First-principles data

LiIn2Al2As3Se2 in I-4m2, tetragonal
functional: HSE06 with spin-orbit coupling
ΔEg (smallest vertical gap minus band gap, HSE06 with SOC): 0.00 eV
HSE06 band gap reduction due to spin-orbit coupling: 0.10 eV

beta-NaFeO2-type lithium indium disulfide
functional: HSE06 with spin-orbit coupling
ΔEg (smallest vertical gap minus band gap, HSE06 with SOC): 0.00 eV
HSE06 band gap reduction due to spin-orbit coupling: 0.03 eV

Lu2Cu3AlS6 in P31m, trigonal
functional: HSE06 with spin-orbit coupling
ΔEg (smallest vertical gap minus band gap, HSE06 with SOC): 0.05 eV
HSE06 band gap reduction due to spin-orbit coupling: 0.01 eV

Mg2Sn2As3P in C2
functional: HSE06 with spin-orbit coupling
ΔEg (smallest vertical gap minus band gap, HSE06 with SOC): 0.00 eV
HSE06 band gap reduction due to spin-orbit coupling: 0.06 eV

ordered BSe0.4S0.6 in R-3m, rhombohedral
functional: HSE06 with spin-orbit coupling
ΔEg (smallest vertical gap minus band gap, HSE06 with SOC): 0.96 eV
HSE06 band gap reduction due to spin-orbit coupling: 0.03 eV

KBiTe2 in Fd-3m, cubic
functional: HSE06 with spin-orbit coupling
ΔEg (smallest vertical gap minus band gap, HSE06 with SOC): 0.20 eV
HSE06 band gap reduction due to spin-orbit coupling: 0.88 eV

CuHgI3 in C222_1, orthorhombic
functional: HSE06 with spin-orbit coupling
ΔEg (smallest vertical gap minus band gap, HSE06 with SOC): 0.00 eV
HSE06 band gap reduction due to spin-orbit coupling: 0.25 eV

KHg2I in Cmcm, orthorhombic
functional: HSE06 with spin-orbit coupling
ΔEg (smallest vertical gap minus band gap, HSE06 with SOC): 1.06 eV
HSE06 band gap reduction due to spin-orbit coupling: 0.10 eV

LuHf2Pt3Sn2Bi in I-4m2, tetragonal
functional: HSE06 with spin-orbit coupling
ΔEg (smallest vertical gap minus band gap, HSE06 with SOC): 0.00 eV
HSE06 band gap reduction due to spin-orbit coupling: 0.10 eV

LiNb5O8 in P2_1/c, monoclinic
functional: HSE06 with spin-orbit coupling
ΔEg (smallest vertical gap minus band gap, HSE06 with SOC): 0.05 eV
HSE06 band gap reduction due to spin-orbit coupling: 0.00 eV

Ba5SiB2N6 in Imm2, orthorhombic
functional: HSE06 with spin-orbit coupling
ΔEg (smallest vertical gap minus band gap, HSE06 with SOC): 0.24 eV
HSE06 band gap reduction due to spin-orbit coupling: 0.01 eV

KNa3Li2Sb2 in R-3m, rhombohedral
functional: HSE06 with spin-orbit coupling
ΔEg (smallest vertical gap minus band gap, HSE06 with SOC): 0.00 eV
HSE06 band gap reduction due to spin-orbit coupling: 0.20 eV

Ag2WTe4 in I-42m, tetragonal
functional: HSE06 with spin-orbit coupling
ΔEg (smallest vertical gap minus band gap, HSE06 with SOC): 0.31 eV
HSE06 band gap reduction due to spin-orbit coupling: 0.13 eV

chalcopyrite zinc silicon diarsenide in I-42d, tetragonal
functional: HSE06 with spin-orbit coupling
ΔEg (smallest vertical gap minus band gap, HSE06 with SOC): 0.00 eV
HSE06 band gap reduction due to spin-orbit coupling: 0.07 eV

NaBiS2 (sodium bismuth disulfide) in R-3m, rhombohedral
functional: HSE06 with spin-orbit coupling
ΔEg (smallest vertical gap minus band gap, HSE06 with SOC): 0.08 eV
HSE06 band gap reduction due to spin-orbit coupling: 0.65 eV

BeTe (beryllium telluride) in P4_2/mnm, tetragonal
functional: HSE06 with spin-orbit coupling
ΔEg (smallest vertical gap minus band gap, HSE06 with SOC): 0.26 eV
HSE06 band gap reduction due to spin-orbit coupling: 0.31 eV

CuZn2InTe2Se2 in C2, monoclinic
functional: HSE06 with spin-orbit coupling
ΔEg (smallest vertical gap minus band gap, HSE06 with SOC): 0.00 eV
HSE06 band gap reduction due to spin-orbit coupling: 0.17 eV

In2Se3 (indium sesquiselenide) in R3m, rhombohedral
functional: HSE06 with spin-orbit coupling
ΔEg (smallest vertical gap minus band gap, HSE06 with SOC): 0.07 eV
HSE06 band gap reduction due to spin-orbit coupling: 0.05 eV

ordered GeTe0.25Se0.75 in Pmn2_1, orthorhombic
functional: HSE06 with spin-orbit coupling
ΔEg (smallest vertical gap minus band gap, HSE06 with SOC): 0.08 eV
HSE06 band gap reduction due to spin-orbit coupling: 0.06 eV

Sr4Sb2O in I-42d, tetragonal
functional: HSE06 with spin-orbit coupling
ΔEg (smallest vertical gap minus band gap, HSE06 with SOC): 0.00 eV
HSE06 band gap reduction due to spin-orbit coupling: 0.02 eV

ordered AlSb0.5As0.5 in I-42d, tetragonal
functional: HSE06 with spin-orbit coupling
ΔEg (smallest vertical gap minus band gap, HSE06 with SOC): 0.00 eV
HSE06 band gap reduction due to spin-orbit coupling: 0.15 eV

BiScO3 in R3c
functional: HSE06 with spin-orbit coupling
ΔEg (smallest vertical gap minus band gap, HSE06 with SOC): 0.07 eV
HSE06 band gap reduction due to spin-orbit coupling: 0.46 eV

Ca4Sn3Te7 in I4/mmm, tetragonal
functional: HSE06 with spin-orbit coupling
ΔEg (smallest vertical gap minus band gap, HSE06 with SOC): 0.00 eV
HSE06 band gap reduction due to spin-orbit coupling: 0.16 eV

NaInGe2 in C222_1, orthorhombic
functional: HSE06 with spin-orbit coupling
ΔEg (smallest vertical gap minus band gap, HSE06 with SOC): 0.45 eV
HSE06 band gap reduction due to spin-orbit coupling: 0.04 eV